Calculated properties

Q: What does DD-PBE0 on HSE06 geometries give for the Va$_{\mathrm{O}}$-Si$_{\mathrm{Ge}}$ associate in argutite (germanium(IV) oxide) (charge +1, spin 1/2, about C2v symmetry, nucleus: Ge with 6 O at 1.87 to 1.91 Å, 3.42 Å from the atom with the most spin, mean of 4 alike) (remark: this charge is never the stable one)?
A: The germanium-73 quadrupole coupling constant (QCC) is 17.5 MHz and the net unpaired spin inside the atomic Voronoi polyhedron is 0.004 electrons.